Crystal; Space group; System; Theory; Theoretical energy gap [eV]
HfPtNi2; P4/mmm; on the lattice of HfPtPd2; PBEsol+DMFT; 0.00
BaCdGa; P6₃/mmc; in the BaCdSn lattice; LDA; 0.00
Y₂RuSi₂; P4/mbm; -; HSE06; 0.00
tungsten oxytetrachloride; I4; -0.5% equibiaxial strain in (001); HSEsol; 2.85
In₃GaSb₂As₆; P3m1; -; MS-B86bl; 0.00
In₂Ga₂AsP₂Sb; P2; -2% equibiaxial strain in (100); HSE06; 0.71
GaAlAsSb; P3m1; P = 4 GPa; TPSSh; 1.07
Rh₂Cu₃; R3̄m; in the Au₂Cu₃ lattice; r2SCAN; 0.00
Cs₃NaAu₄; Pm3̄m; -; B3PW91; 1.97
TiRhAg₂Al₈; P422; in the TiRhCu₂Al₈ lattice; HSE06; 0.00
InAl₃Sb₄; R3m; -; DD-r2SCANH; 1.52
MoNb₂N₃; Cm; -; revTPSS; 0.00
BaAgSiGe2; I4mm; -; LAK; 0.00
In₄SeS₃; Cm; (100) plane strained biaxially by +1%, remaining dimensions unchanged; HSE06+D3(BJ); 1.33
ZrTi₂AgN; P4/mmm; under uniaxial strain of +1% in the [110] direction; HSE06; 0.00
RuRh; Pmmn; -; PBEsol+DMFT; 0.00